Ti2N (space group P-3m1) / HSE12s / computed band gap 0.0 eV